With HSE06//r²SCAN+rVV10, we obtain for the removal of one surface atom as SiCl4(g) on α-quartz SiO2(0001) with 9.7 geminal silanols per nm², after replacing 3.5 OH per nm² by Cl (1.44 nm² cell) (remark: not checked against measurements; an upper bound) a removal energy (at the easiest site found, with any ligands taken from the surface) of 7.07 eV. Calculations on an MFM capacitor at 0 V (ferroelectric: tetragonal P4mm PbTiO3 (001), both electrodes: Pt (001)) (17 cation planes thick, ending in PbO, fcc Pt strained to fit the film, abrupt single-domain model, with La in place of all the outermost cations at its top interface, polarized away from the top interface) with r²SCAN+rVV10 (remark: not checked against measurements; a band edge is near the Fermi level in r2SCAN+rVV10, so carriers may spill into the film) yield a shift of the top interface's electron barrier from the stoichiometric interface's of 0.49 eV. With r²SCAN+rVV10, we obtain for a 4-atom Ru cluster on bare ZrN(100) (lowest form found, unreacted with the surface) (remark: this method missed its lab check) a binding energy per atom against isolated adatoms (positive if bound) of 0.49 eV, an energy per atom relative to the bulk metal of 1.65 eV, a binding energy per atom against free atoms (positive if bound) of 5.02 eV and an energy to split into adsorbed clusters of 2 and 2 atoms of 0.66 eV. With r2SCAN, we obtain for ZrBe2 (space group P6/mmm) (relaxed using the r2SCAN functional) (remark: the lattice has imaginary phonons at 295 K in one or more functionals) a ballistic conductance per area (across the (0001) plane) of 0.940 ×10¹⁵ S/m², a ballistic conductance per area (across the (10-10) plane) of 0.641 ×10¹⁵ S/m², a ballistic conductance per area (across the (11-20) plane) of 0.659 ×10¹⁵ S/m² and a ballistic conductance per area (across the (10-11) plane) of 0.835 ×10¹⁵ S/m². Calculations on the loss of Br⁻ from CrBr2 on gas-phase electron attachment to leave neutral CrBr with r²SCAN-D4//ωB97X-D3(BJ) (remark: not checked against measurements) yield a thermochemical threshold energy at 0 K of -0.08 eV. Calculations on an O vacancy near the interface of SiO2 on 4H-SiC(11-20) (0.0 Å into the amorphous SiO2 from interface 1, total charge 0, reaction: Si-Si + H2O → Si-OH + H-Si) with HISS + transition-state theory with a kT/h prefactor (remark: one path at one site in one model; an end point may not be fully relaxed; may include a change elsewhere in the stack; the path dips below its start; not checked against measurements) yield a log10 of the zero-point-corrected forward rate per second (at 125 °C) of -1.8 and a log10 of the zero-point-corrected forward rate per second (at 400 °C) of 4.5. With RPBE-D3//r²SCAN+rVV10, we obtain for SiCl4 on fluorinated wurtzite ZnO(10-10) with 11.9 F/nm² (molecularly adsorbed at 0.75 per nm²) (remark: not checked against measurements; the surface is metastable, as it has a lower form; at best metastable, as a reacted form is lower in r2SCAN+rVV10) an adsorption energy (negative if bound) of -0.36 eV. Calculations on tricarbonyl(trimethylenemethane)ruthenium adsorbed on a full inhibitor layer of (dimethylamino)trimethylsilane (bound by SiMe3(NMe2) → SiC5H14N* + ½ H2; 1.8 per nm²) on pristine Pt(111) (1.67 nm² supercell) with transition-state theory on optB88-vdW//r²SCAN+rVV10 (remark: not checked against measurements; it binds more strongly between the inhibitors; rates may be too high at low temperature; with estimated vibrations) yield a log10 of the rate constant of molecular desorption in s⁻¹ (150 °C) of 11.1 and a log10 of the rate constant of molecular desorption in s⁻¹ (250 °C) of 12.4.